O1 Zn1, Cu_Zn-N_O pair, charge -1, spin 1/2, about C3v symmetry, nucleus: Zn with 4 O at 1.95 to 1.99 Å, 3.22 Å from the atom with the most spin, mean of 6 alike / r²SCAN on HSE06 geometries (remark: the isotropic part lacks core polarization) / ⁶⁷Zn isotropic hyperfine interaction A_iso: -1.40 MHz / axial component (A∥ − A_iso)/2 of the ⁶⁷Zn hyperfine tensor: 0.09 MHz